First-principles data

Task: estimate the HSE06+D3(BJ)//r²SCAN+rVV10 result for Cu_4/Si(100)-p(2×2), clean, asymmetric dimers (putative global minimum, unreacted with the surface) (remark: the same calculation in r2SCAN+rVV10 missed its lab check; may include a change of the surface itself; an atom lies within the surface; includes the cost of raising sunken adatoms to the surface; the intact adatom is only metastable).
Answer: binding energy per atom relative to isolated adatoms (positive = bound) 0.36 eV